PaLiNaBr6 (P-31c, trigonal)
functional: HSE06
theoretical minimum direct energy gap: 3.35 eV